DFT (r2SCAN) predicts that Pb2CdNSb [P4/mmm] has a crystallographic density D_x of 9.095 g/cm³, an average nearest-neighbor distance of 2.605 angstrom and a unit-cell parameter a of 5.297 angstrom.
DFT (PBEsol) gives RbKCdTe [F-43m] a crystallographic density D_x of 4.138 g/cm³, an average nearest-neighbor distance of 3.622 angstrom, a unit-cell parameter a of 8.365 angstrom and a mean distance d_avg of the 8 nearest atoms from the Cd site of 3.622 angstrom.
DFT (r2SCAN) predicts that Nb2TaVGe2 [Immm] has a crystallographic density D_x of 9.601 g/cm³, an average nearest-neighbor distance of 2.632 angstrom, a unit-cell parameter a of 3.527 angstrom, a b-axis lattice constant of 3.883 angstrom, a c of 14.22 angstrom and a mean distance d_avg of the 5 nearest atoms from the Nb site of 2.686 angstrom.
DFT (r2SCAN) predicts that Hg8SSe7 [P3m1] has a crystallographic density D_x of 7.763 g/cm³, an average nearest-neighbor distance of 2.660 angstrom, a unit-cell parameter a of 4.355 angstrom, a c of 28.51 angstrom and a mean distance d_avg of the 4 nearest atoms from the Hg site of 2.669 angstrom.
rev-vdW-DF2 gives SnVS4 [R3m] a crystallographic density D_x of 4.229 g/cm³, an average nearest-neighbor distance of 2.495 angstrom, a unit-cell parameter a of 3.412 angstrom, a c of 34.80 angstrom and a mean distance d_avg of the 6 nearest atoms from the Sn site of 2.568 angstrom.
DFT (PBEsol) gives MnCoFe2Ni2 [P2/m] a crystallographic density D_x of 9.059 g/cm³, an average nearest-neighbor distance of 2.435 angstrom, a unit-cell parameter a of 4.267 angstrom, a b-axis lattice constant of 2.446 angstrom, a c of 6.023 angstrom and an interaxial angle β in the conventional cell of 90.56 degrees.
DFT (r2SCAN) predicts that Zr2MnIr2CuAl2 [Fmm2] has a crystallographic density D_x of 10.12 g/cm³, an average nearest-neighbor distance of 2.653 angstrom, a unit-cell parameter a of 8.713 angstrom, a b-axis lattice constant of 8.795 angstrom and a c of 12.66 angstrom.
hybrid DFT (HSE06) gives PbCd2ZnSe4 [P1] (P1 atomic arrangement with 58% mixed pairs) a crystallographic density D_x of 5.988 g/cm³, an average nearest-neighbor distance of 2.592 angstrom, a unit-cell parameter a of 7.452 angstrom, a b-axis lattice constant of 8.395 angstrom and a c of 8.626 angstrom.
DFT (r2SCAN) predicts that V4TaIr5 [P4/mmm] has a crystallographic density D_x of 15.81 g/cm³, an average nearest-neighbor distance of 2.661 angstrom, a unit-cell parameter a of 2.774 angstrom, a c of 18.37 angstrom and a mean distance d_avg of the 12 nearest atoms from the Ta site of 2.804 angstrom.
DFT (r2SCAN) predicts that ordered Nb0.375Ta0.625 [P4/mmm] has a crystallographic density D_x of 13.62 g/cm³, an average nearest-neighbor distance of 2.855 angstrom, a unit-cell parameter a of 3.304 angstrom, a c of 13.22 angstrom and a mean distance d_avg of the 8 nearest atoms from the Nb site of 2.857 angstrom.
DFT (r2SCAN) predicts that ordered Hf0.5Ti0.5SiO4 [P3] has a crystallographic density D_x of 2.680 g/cm³, an average nearest-neighbor distance of 1.659 angstrom, a unit-cell parameter a of 5.622 angstrom, a c of 9.290 angstrom and a mean distance d_avg of the 4 nearest atoms from the Ti site of 1.805 angstrom.
rev-vdW-DF2 predicts that HgClI [P21/m] has a crystallographic density D_x of 5.844 g/cm³, an average nearest-neighbor distance of 2.515 angstrom, a unit-cell parameter a of 6.768 angstrom, a b-axis lattice constant of 4.518 angstrom, a c of 6.937 angstrom and an interaxial angle β in the conventional cell of 103.5 degrees.